According to PBE, the (1 1 0) surface of fluorite-type AuGa₂ (slab thickness = 8.8 Å) has a γ_surf of 0.65 J/m².
At the LDA level, the (0 1 0) surface of CN₂NbTa₂ in Amm2 (slab thickness = 13.8 Å) (remark: doubtful: it includes the strain energy of another functional's geometry) shows a γ_surf of 3.77 J/m².
At the PW91 level, the (1 0 0) surface of Ge₂IrNi in Pmn2₁ (slab thickness = 7.2 Å) (remark: doubtful: it includes the strain energy of another functional's geometry) shows a γ_surf of 1.67 J/m².
At the PBEsol level, the (0 1 0) surface of GeMoSi in P2₁/m (slab thickness = 6.8 Å) (remark: doubtful: it includes the strain energy of another functional's geometry) shows a γ_surf of 2.20 J/m².
In the lab, In (I4/mmm) shows a mean surface energy of 0.674 J/m² (high temperature, near melting point). According to PBE+D3(BJ), the (0 0 1) surface of In in Cmce (slab thickness = 12.6 Å) (remark: doubtful: it includes the strain energy of another functional's geometry) has a γ_surf of 0.53 J/m².
At the LDA level, the (1 0 0) surface of AlNO₄ in P2₁ (slab thickness = 7.8 Å) (remark: doubtful: it includes the strain energy of another functional's geometry) shows a γ_surf of -0.47 J/m².
According to PBEsol, the (112̄0) surface of AuCuSn₂ in P312 (slab thickness = 3.7 Å) has a γ_surf of 0.70 J/m².
According to MACE-MPA-0 (machine-learned potential), the (1 0 0) surface of GeNiPd in Pmn2₁ (slab thickness = 5.8 Å) has a γ_surf of 1.30 J/m².
According to PBEsol, the (0 1 0) surface of GeNi₂Si in P2₁/m (slab thickness = 10.1 Å) has a γ_surf of 1.89 J/m².
At the PET-OMat-S (machine-learned potential) level, the (1 0 0) surface of CoNiSi₂ in Pmn2₁ (slab thickness = 6.3 Å) shows a γ_surf of 1.90 J/m².
According to LAK, the (0 0 1) surface of aragonite-type CO₃Sr (slab thickness = 4.2 Å) (remark: doubtful: it includes the strain energy of another functional's geometry) has a γ_surf of 0.74 J/m².
At the MACE-MPA-0 (machine-learned potential) level, the (1 1 0) surface of Co₃IrRu in I4mm (slab thickness = 3.7 Å) shows a γ_surf of 2.57 J/m².
According to RPBE, the (11-20) surface of Pb5SSe2Te2 in R3m (8.8 Å film) (remark: doubtful: it includes the strain energy of another functional's geometry) has a γ_surf of 0.12 J/m².
According to RPBE, the (100) surface of YNi2B2C in I4/mmm (3.5 Å film) (remark: doubtful: it includes the strain energy of another functional's geometry) has a γ_surf of 1.89 J/m².
Measurements on Cu (Fm-3m) find a mean surface energy of 1.65 J/m² (solid-vapor). According to EAM (force field), the (1 1 1) surface of fcc Cu (slab thickness = 4.1 Å) has a γ_surf of 1.24 J/m².
According to PET-MAD-S 1.6 (machine-learned potential), the (0 1 0) surface of GeSi₃W₂ in Amm2 (slab thickness = 6.9 Å) has a γ_surf of 2.02 J/m².
According to PBEsol, the (1 0 0) surface of anti-K2NiF4-type Ca₄OP₂ (slab thickness = 11.3 Å) (remark: doubtful: it includes the strain energy of another functional's geometry) has a γ_surf of 0.96 J/m².
At the r2SCAN level, the (1 0 0) surface of KRbS₃ in Cmc2₁ (slab thickness = 7.4 Å) shows a γ_surf of 0.29 J/m².
At the PBEsol level, the (110) surface of β-Y2Si2O7 in C2/m (5.4 Å film) (remark: doubtful: it includes the strain energy of another functional's geometry) shows a γ_surf of 1.28 J/m².
At the rev-vdW-DF2 level, the (101̄0) surface of N₃Ti₂Zr in P3̄m1 (slab thickness = 8.0 Å) (remark: doubtful: it includes the strain energy of another functional's geometry) shows a γ_surf of 2.96 J/m².
At the LDA level, the (1 0 0) surface of rutile MoO₂ in P4₂/mnm (slab thickness = 9.3 Å) (remark: doubtful: it includes the strain energy of another functional's geometry) shows a γ_surf of 1.59 J/m².
According to PBEsol, the (112̄0) surface of BrClTl₂ in R3̄m (slab thickness = 4.5 Å) has a γ_surf of 0.11 J/m².
According to MACE-MPA-0 (machine-learned potential), the (1 1 0) surface of MgO₂Zn in P4/mmm (slab thickness = 4.2 Å) has a γ_surf of 0.70 J/m².
According to MACE-MPA-0 (machine-learned potential), the (1 1 0) surface of Ga₂LiPd in Fm3̄m (slab thickness = 4.4 Å) has a γ_surf of 0.70 J/m².
At the MEAM (force field) level, the (111) surface of NiCu2 in Fm-3m (19.0 Å film) shows a γ_surf of 0.94 J/m².
According to MACE-MPA-0+D3(BJ) (machine-learned potential), the (11-20) surface of InAlO3 in R3c (10.3 Å film) has a γ_surf of 1.61 J/m².
At the PBE level, the (112̄0) surface of C₄Hf₃Ti in R3̄m (slab thickness = 8.0 Å) (remark: doubtful: it includes the strain energy of another functional's geometry) shows a γ_surf of 3.59 J/m².
At the PBE+D3(BJ) level, the (11-20) surface of MgZnSSe in R3m (4.0 Å film) (remark: doubtful: it includes the strain energy of another functional's geometry) shows a γ_surf of 0.60 J/m².
As measured, MgO (Fm-3m) has a mean surface energy of 1.2 J/m² (298 K). At the r2SCAN level, the (112̄0) surface of B4 MgO (slab thickness = 9.9 Å) (remark: doubtful: it includes the strain energy of another functional's geometry) shows a γ_surf of 1.57 J/m².
According to PET-OMAD-S (machine-learned potential), the (112̄0) surface of SSeZn₂ in R3m (slab thickness = 5.8 Å) has a γ_surf of 0.46 J/m².
At the PBE+D3(BJ) level, the (112̄0) surface of Cu₂GaSr in R3̄m (slab thickness = 4.2 Å) (remark: doubtful: it includes the strain energy of another functional's geometry) shows a γ_surf of 1.15 J/m².
At the r2SCAN level, the (1 0 0) surface of Pb₆S₃SeTe₂ in C2/m (slab thickness = 19.8 Å) (remark: doubtful: it includes the strain energy of another functional's geometry) shows a γ_surf of 0.37 J/m².